Calculated properties

| Crystal | Space group | System | Theory | Remark | Result |
|---|---|---|---|---|---|
| (111) antifluorite K2Po surface | - | t_film = 14.3 Å | r2SCAN+D4 | - | calculated band gap 2.09 eV |
| MgTiO3 | P-1 | (100) surface, 10.0 Å film | HSE06 | - | surface energy 0.81 J/m² |
| cubic TaIrNi4 | F-43m, No. 216 | - | SevenNet-l3i5 (machine-learned potential) | - | Poisson's ratio (Hill average) 0.366; longitudinal speed of sound in a polycrystal 5.247 km/s; transverse speed of sound in a polycrystal 2.410 km/s; elastic Debye temperature 351.1 K |
| (10-10) hexagonal Ti2Cu3Al surface | P63/mmc, No. 194 | t_film = 8.5 Å | PBEsol | - | magnetic moment 0.41 μB per atom |
| tetragonal LaFeSi3 | I4mm, No. 107 | neutral iron self-interstitial, supercell of 25 atoms | r2SCAN | doubtful: the average over energy may be far from the value at the Fermi level itself, and can even change the other way | density of states within about 0.4 eV of the Fermi level 0.465 states/eV per atom |
| (010) orthorhombic Hg2Zn3S2Te3 surface | Imm2, No. 44 | t_film = 4.2 Å | r2SCAN | - | surface energy 0.20 J/m² |
| monoclinic Hf3Zr3S2Se10 | Cm, No. 8 | - | vdW-DF-cx | - | calculated band gap 0.50 eV |
| orthorhombic HfVSn2O8 | Immm, No. 71 | - | r2SCAN | - | transverse speed of sound in a polycrystal 3.828 km/s; elastic Debye temperature 561.1 K |
| Li2ZnSiS4 | I-4 | (100) surface, 8.3 Å film | r2SCAN | - | ionization energy 6.46 eV |
| orthorhombic Zr3AlS | Cmcm, No. 63 | substitutional hafnium impurity at the zirconium site (15-fold site), 1-in-18 replacement | TM | doubtful: it includes the strain energy of another functional's geometry | substitution energy 0.25 eV |
| tetragonal CuInSiTe4 | I-4, No. 82 | substitutional cadmium impurity at the indium site, 1-in-5 replacement | MACE-MPA-0 (machine-learned potential) | - | substitution energy 0.13 eV |
| (110) cubic RhZnSb surface | F-43m, No. 216 | t_film = 4.3 Å | r2SCAN | doubtful | density of states within about 0.2 eV of the Fermi level 0.694 states/eV per atom |